Computed values

1. Rb2CaZn2Se4 [C2/m]: BEEF-vdW (remark: doubtful) reciprocal of the direction-averaged inverse hole effective mass 0.868 m0
2. AuAg2 [I4/mmm]: r2SCAN density of states within about 0.4 eV of the Fermi energy 0.268 states/eV per atom